Calculated properties

gas-phase dissociation As(OMe)3⁻ → As(OMe)2 + OCH3⁻ / ωB97M-V//ωB97X-D3(BJ) (remark: not checked against measurements; the ion is at best metastable) / ΔE_diss(0 K): 1.51 eV
PFBr2⁺ → PFBr⁺ + Br (gas phase) / ωB97M-V//ωB97X-D3(BJ) (remark: not checked against measurements) / ΔE_diss(0 K): 1.44 eV
the gas-phase dissociation HfCpMe2⁺ → HfCpMe + CH3⁺ / ωB97M-V//ωB97X-D3(BJ) (remark: not checked against measurements; spin-contaminated) / ΔE_diss(0 K): 6.90 eV
gas-phase dissociation MoO2Cl(NEtMe)⁺ → MoOCl(NEtMe) + O⁺ / ωB97M-V//ωB97X-D3(BJ) (remark: not checked against measurements; a ground state's spin is unsure; the ion is at best metastable) / ΔE_diss(0 K): 11.13 eV
gas-phase OH elimination from Hf(OH)⁺ leaving bare Hf⁺ / ωB97M-V//ωB97X-D3(BJ) (remark: not checked against measurements; spin-contaminated; an atom's spin-orbit lowering may be too small) / ΔE_diss(0 K): 5.67 eV
gas-phase fragmentation of the SiHFBr⁻ anion to SiHF⁻ and atomic bromine / ωB97M-V//ωB97X-D3(BJ) (remark: not checked against measurements) / ΔE_diss(0 K): 4.16 eV
gas-phase dissociation InMe(OSiMe3)⁻ → In(OSiMe3) + CH3⁻ / ωB97M-V//ωB97X-D3(BJ) (remark: not checked against measurements) / ΔE_diss(0 K): 2.47 eV
gas-phase dissociation HfCp(NH2)⁺ → Hf(NH2) + Cp⁺ / ωB97M-V//ωB97X-D3(BJ) (remark: not checked against measurements) / ΔE_diss(0 K): 6.62 eV